| Formula | Space group | Method | Remark | Result | experimental value |
|---|---|---|---|---|---|
| Ti6Mn3Tl2In | Cmmm | PBEsol | doubtful: it relaxed to a cell whose proportions differ from the given one's by over 8% | mean atomic volume 15.9 Å3/atom | - |
| MnSnS4 | P2/m | MS-PBEl | - | N(E) within ~0.2 eV of EF 0.052 states/eV per atom; degree of spin polarisation around EF 24.36 %; largest on-site spin moment 3.091 Bohr magnetons | - |
| Cu6InSb | P-6m2 | PET-OMat-S (machine-learned potential) | - | mean atomic volume 14.6 Å3/atom | - |
| Ba2PoTe | P4/mmm | PET-MAD-S 1.6 (machine-learned potential) | - | E_mix (ref. BaPo and BaTe, both Fm-3m) -0.488 meV/atom | - |
| AgAu2InSb2 | P-4m2 | PET-OMat-S (machine-learned potential) | without LO-TO splitting | highest optical phonon frequency at Γ 126 1/cm | - |
| Fr2CsI3Cl6 | C2/m | r2SCAN | - | formation enthalpy -1.36 eV/atom | - |
| bismuth telluroiodide | C2/m | rVV10 | - | calculated band gap 0.83 eV | BiTeI (P3m1): band gap = 0.38 eV |
| Sr2PdH4 | I4/mmm | MACE-MPA-0 (machine-learned potential) | - | single-crystal elastic constant C44 13.90 GPa; Hill-averaged Poisson ratio 0.282; longitudinal wave speed cL in a polycrystal 3.809 km s⁻¹; polycrystalline shear wave velocity 2.099 km s⁻¹; θD from elastic constants 280.8 K | - |